Q: What does DFT-r2SCAN give for neutral O at an interstitial site (Oᵢ) in PtNi₆Sn (P6̄m2) (24-atom cell) (remark: doubtful)?
A: The M_tot per cell is 8.547 μB.

Task: estimate the DFT-PBEsol result for HfPdNiAl (P6̄m2).
Answer: V/N 15.4 Å3/atom

Q: What does DFT-PBEsol give for a Pt dopant on a Ga site (Pt_Ga) in chalcopyrite AgGaS₂ (1 in 8) (remark: doubtful: the moment doesn't fit the electron count, so bands are partly filled on this k-mesh)?
A: The M_tot per cell is 1.214 μB and the highest spin magnetic moment among all atomic sites is 0.401 μB.

Task: estimate the DFT-PBEsol result for In₃BNP₃ (Cm) (remark: doubtful: the gap is so narrow that the bands may be inverted).
Answer: harmonic mean of the directional hole effective masses 0.315 m_0

Q: What does DFT-PBEsol give for a (100)-oriented surface of MoAl₄ (I4/m) (13.1 Å film)?
A: The surface energy is 1.95 J/m2.

Q: What does SevenNet-l3i5 (machine-learned potential) give for In₃GaPSb₃ (Cm) (remark: without LO-TO splitting)?
A: The highest phonon wavenumber at q = 0 (without LO–TO splitting) is 326 cm-1.

Q: What does DFT-HSE06 give for the (010) surface of EuF3 (Pnma) (10.5 Å film)?
A: The net magnetization is 1.50 μ_B/atom.

Task: estimate the DFT-r2SCAN result for Ca₄GeTe₄S (I4).
Answer: CBM effective mass 0.46 m_0

Task: estimate the DFT-PBEsol result for a (001)-oriented surface of Fe₆AlSi₅ (Immm) (17.5 Å film).
Answer: vacuum work function 5.04 eV

Task: estimate the DFT-r2SCAN result for a Pd dopant on a Pt site (Pd_Pt) (site 3 of 3) in La₄Pt₃Cu (Pmm2) (1 in 12).
Answer: substitution energy E_sub 0.87 eV

Q: What does HISS give for TaPd₃ (P2₁/m)?
A: The calculated energy band gap is 0.00 eV.

Task: estimate the r2SCAN+D3(BJ)-ATM result for Se substituting for S in KNa2PO3S (Cm) (1 in 4).
Answer: substitution energy E_sub 0.55 eV

Task: estimate the MACE-MPA-0 (machine-learned potential) result for a (100)-oriented surface of Ti₂Ni₂Sn (P4₂/mnm) (13.5 Å film).
Answer: surface energy 1.72 J/m2

Q: What does DFT-r2SCAN give for an In dopant on a Mg site (In_Mg) in MgCd₃Po₄ (I4̄2m) (1 in 4) (remark: doubtful)?
A: The substitution energy E_sub is 1.24 eV.

Q: What does DFT-r2SCAN give for CaMo2O6 (C2/m)?
A: The harmonic mean of the directional hole effective masses is 2.134 m_0 and the highest spin magnetic moment among all atomic sites is 0.842 μB.

Task: estimate the DFT-HSE06 result for TiCoSi (P31m).
Answer: electronic DOS in a window of about ±0.4 eV centered on the Fermi energy 0.330 states/eV per atom